Simulation summary

## clean TiN(100) vs. a-SiO$_{2}$ with 4.1 OH/nm², initial uptake of TiCl4 after the inhibitor acetic acid (100 Pa; a layer with a one-molecule gap in each cell wherever it stays), precursor pressure of 10 Pa
transition-state theory on optB88-vdW//r2SCAN+rVV10 (no better than guessing on published processes) results
remark: r2SCAN+rVV10 missed its lab check on sticking probabilities; first steps on ideal surfaces, not a film's selectivity; one patch of a glass that a learned potential made; the slab has a lower form; this approach missed its lab check on selectivity; uptake on TiN(100) is rough
base-10 logarithm of the TiN(100)-to-SiO$_{2}$ uptake rate ratio at 150 °C: 3.6